- In2GaSe4, sheet: GGA-PBEsol average DOS within approximately ±0.2 eV of the Fermi level 0.419 states/eV per atom
- GaAlAs2 in P3m1, +2.4% biaxial strain in the (0001) plane: r2SCAN meta-GGA a 4.096 angstrom, c 13.06 angstrom, calculated density 4.316 g/cc, mean nearest-neighbour distance 2.471 angstrom, shortest bond length from As to its first coordination sphere 2.469 angstrom, longest center-to-vertex distance in the As coordination polyhedron 2.498 angstrom
- KFeSSe in Cc, +3.6% biaxial (001) strain at constant perpendicular cell length: GGA-PBE (remark: not the ground state) average DOS within approximately ±0.2 eV of the Fermi level 0.522 states/eV per atom, spin polarisation near the Fermi level 50.21 %, largest atomic spin magnetic moment 2.251 μ_B, energy difference ΔE with respect to the unstrained lattice 6.196 meV per atom, avg. in-plane stress (+ = tension) 0.978 GPa
- Cd7S5Se2 in R3m, -4.5% biaxial strain in the (0001) plane: GGA-PBE calculated electronic band gap 0.34 eV
- titanium monoaluminide (TiAl) in P6̄m2, +2% isotropic strain within the (0001) plane: GGA-PBE perpendicular strain ε⊥ along the (0001) normal -1.277 %
- ordered AlP₀.₃₇₅As₀.₆₂₅ in R3m, +2% isotropic strain within the (0001) plane: GFN1-xTB (tight binding) energy difference ΔE with respect to the unstrained lattice 7.127 meV per atom, avg. in-plane stress (+ = tension) 2.566 GPa
- hexagonal lanthanum(III) oxide in P3̄m1, +3% isotropic strain within the (0001) plane: GW (G0W0 from PBE) calculated electronic band gap 4.95 eV [expt.: unstrained La2O3 (P-3m1): band gap = 6.0 eV (indirect, approximate)]
- KTiPBr2 in P-6m2: GGA-PBEsol calculated density 3.328 g/cc, mean nearest-neighbour distance 2.621 angstrom, a 4.162 angstrom, c 9.236 angstrom, avg. NN distance at the Ti site (5 neighbors) 2.470 angstrom
- SnReTe4 in P3m1: DFT-LDA (remark: doubtful: it includes the strain energy of another functional's geometry) formation enthalpy 0.17 eV atom⁻¹
- SnSSe, two-dimensional crystal: GGA-PBE mean nearest-neighbour distance 2.694 angstrom, z_max − z_min of the atomic positions 3.335 angstrom, a 3.700 angstrom, avg. NN distance at the Sn site (6 neighbors) 2.711 angstrom
- ordered In₀.₅Sc₀.₅N in C2/m: GGA-PBE (remark: doubtful) harmonic average of the effective mass of holes over crystal directions 0.617 m₀
- SnS2 in I-42d: GGA-PBE calculated electronic band gap 1.63 eV [expt.: SnS2 (2H): band gap = 2.18 eV]
- L10 AuCu in P4/mmm: DFT-LDA average DOS within approximately ±0.2 eV of the Fermi level 0.306 states/eV per atom, avg. Fermi velocity vF 10.74 10⁵ m/s
- CdSnPSb in R3m: PBE+D3(BJ) calculated density 5.371 g/cc, mean nearest-neighbour distance 2.592 angstrom, a 4.373 angstrom, c 21.50 angstrom, avg. NN distance at the Cd site (3 neighbors) 2.557 angstrom
- Ru4GeSi3 in R3: SevenNet-l3i5 (machine-learned potential) Voigt–Reuss–Hill shear modulus 52.60 GPa, aggregate Young's modulus Y (VRH) 139.8 GPa, elastic stiffness constant C11 233.4 GPa, elastic stiffness constant C12 98.34 GPa, elastic stiffness constant C13 75.52 GPa, elastic stiffness constant C33 256.3 GPa
- Co₃Cu₂ in C2/m, +1.6% biaxial (100) strain at constant perpendicular cell length: GGA-PBEsol net spin moment 0.99 μ_B/atom